{"compound": "As2CoCu2O8", "space_group": "P-1", "method": "r²SCAN+U", "dE_g/dP [meV/GPa]": -39.4, "calculated band-gap deformation potential dE_g/d ln V [eV]": 2.04, "calculated volume deformation potential of the minimum direct band gap [eV]": 1.68, "relative change in magnetic moment per unit volumetric strain, (dM/M)/(dV/V)": 0.07, "K [GPa]": 51.9}
{"compound": "AlH4ISr", "space_group": "C2/m", "method": "r²SCAN", "average volume of strontium atoms by Bader partitioning [Å^3]": 19.6, "average volume of aluminum atoms by Bader partitioning [Å^3]": 6.0, "average volume of hydrogen atoms by Bader partitioning [Å^3]": 13.1, "average volume of iodine atoms by Bader partitioning [Å^3]": 49.3}
{"compound": "MgNi9Zr2", "space_group": "P4/mmm", "method": "r²SCAN", "⟨q_Bader⟩(Mg) [e]": 1.59, "⟨q_Bader⟩(Zr) [e]": 1.56, "⟨q_Bader⟩(Ni) [e]": -0.52}
{"compound": "Y2Pt3Ga9", "space_group": "C2/c", "method": "r²SCAN", "nearest-neighbour Pt–Ga distance [Å]": 2.56, "nearest-neighbour Y–Ga distance [Å]": 3.00}
{"compound": "strontium magnesium molybdenum oxide double perovskite", "space_group": "P21/c", "method": "r²SCAN", "Mo 4d electron count per atom (filled states)": 3.3, "molybdenum 4d band centre (filled states only, valence band top at zero) [eV]": -4.20, "O 2p electron count per atom (filled states)": 5.1, "oxygen 2p band centre (filled states only, valence band top at zero) [eV]": -2.00}
{"compound": "CrHLiO5P", "space_group": "P-1", "method": "r²SCAN+U shifted to the HSE06 gap", "long-wavelength index of refraction": 1.75, "ε_inf": 3.05, "refractive index at a wavelength of 589 nm": 1.77, "double refraction at long wavelengths": 0.027, "Δn at 589 nm": 0.028, "Abbe number": 46}
{"compound": "PbTe3", "space_group": "Im-3m", "method": "r²SCAN+rVV10", "⟨q_Bader⟩(Pb) [e]": 0.71, "⟨q_Bader⟩(Te) [e]": -0.24}
{"compound": "La5RuSe4", "space_group": "I4/m", "method": "r²SCAN+rVV10", "shear modulus [GPa]": 32.7, "Young's modulus [GPa]": 83.6, "Poisson's coefficient ν": 0.28, "calculated density [g/cm^3]": 6.51, "K [GPa]": 62.1, "universal anisotropy": 0.85}
{"compound": "C6H10O3", "space_group": "P32", "method": "HSE06", "calculated energy band gap [eV]": 6.28}
{"compound": "N7P3Sr3", "space_group": "P2/c", "method": "r²SCAN", "effective mass of electrons at an angle of 7° to the normal of the ab plane [m₀]": 1.5, "electron effective mass along b [m₀]": 1.9, "effective mass mn* for electrons 7° away from the a axis [m₀]": 2.3}
{"compound": "Y4BiSe2", "space_group": "Cmcm", "method": "r²SCAN+rVV10", "CIELAB lightness": 70, "CIELAB a*": -1, "b*": 12, "colour coordinate C* (CIELAB)": 12}
{"compound": "Ca4AlP", "space_group": "P2/c", "method": "r²SCAN", "shear modulus [GPa]": 15.9, "Young's modulus [GPa]": 40.0, "Poisson's coefficient ν": 0.26, "calculated density [g/cm^3]": 1.80, "K [GPa]": 26.5, "universal anisotropy": 0.38}
{"compound": "Cl4FeTl2", "space_group": "P21", "method": "r²SCAN+U+rVV10", "V/N [Å³ per atom]": 28.3}
{"compound": "YAuAl", "space_group": "P-6m2", "method": "r²SCAN", "Y 4d PDOS at EF (states/eV/Y atom)": 0.60, "Au 5d PDOS at EF (states/eV/Au atom)": 0.054, "Al 3p PDOS at EF (states/eV/Al atom)": 0.22}
{"compound": "InSe3Sn2", "space_group": "Immm", "method": "r²SCAN+rVV10", "EFG tensor eigenvalue Vzz for In [×10²¹ V/m²]": -0.87, "In-site field-gradient asymmetry parameter": 0.02, "In quadrupolar coupling magnitude [MHz]": 16.3, "max. NQR freq. (In) [MHz]": 2.71, "EFG tensor eigenvalue Vzz for Sn [×10²¹ V/m²]": -0.35, "Sn-site field-gradient asymmetry parameter": 0.19}
{"compound": "CuAl2O4", "space_group": "Fd-3m", "method": "HSE06", "calculated energy band gap [eV]": 2.67}
{"compound": "Pb5GeSe6", "space_group": "C2/m", "method": "r²SCAN+rVV10", "nearest-neighbour Ge–Se distance [Å]": 2.88, "nearest-neighbour Pb–Se distance [Å]": 3.01}
{"compound": "Cl8NW2", "space_group": "P-1", "method": "r²SCAN+U+rVV10", "second-order elastic constant C45 [GPa]": 0.6, "second-order elastic constant C46 [GPa]": -0.4, "second-order elastic constant C56 [GPa]": 0.5}
{"compound": "Cr2Na2S6Si", "space_group": "C2/m", "method": "r²SCAN", "average volume of sodium atoms by Bader partitioning [Å^3]": 9.4, "average volume of chromium atoms by Bader partitioning [Å^3]": 9.6, "average volume of silicon atoms by Bader partitioning [Å^3]": 5.6, "average volume of sulfur atoms by Bader partitioning [Å^3]": 27.2}
{"compound": "Ni2Rh3", "space_group": "C2/m", "method": "r²SCAN", "V/N [Å³ per atom]": 12.7}
{"compound": "Ca2LaMg", "space_group": "P4mm", "method": "r²SCAN", "magnetic moment per atom [μB per atom]": 0.33}
{"compound": "BiMg3Pt12", "space_group": "P4/mmm", "method": "r²SCAN", "calculated Eg (with SOC) [eV]": 0.00}
{"compound": "IrSc2Sn", "space_group": "P4/mmm", "system": "Mössbauer hyperfine parameters of 119Sn", "method": "r²SCAN", "Sn isomer shift δ (vs. CaSnO3 or SnO2) [mm/s]": 1.99, "Sn Mössbauer ΔEQ [mm/s]": 1.37, "EFG tensor eigenvalue Vzz for Sn [×10²¹ V/m²]": -16.5, "Sn-site field-gradient asymmetry parameter": 0.00}
{"compound": "Y2NiRh3", "space_group": "R-3m", "method": "r²SCAN", "Y 4d electron count per atom (filled states)": 2.1, "centre of gravity of the occupied Y 4d states with respect to the Fermi energy [eV]": -2.63, "Ni 3d electron count per atom (filled states)": 8.8, "centre of gravity of the occupied Ni 3d states with respect to the Fermi energy [eV]": -1.85, "Rh 4d electron count per atom (filled states)": 8.3, "centre of gravity of the occupied Rh 4d states with respect to the Fermi energy [eV]": -2.65}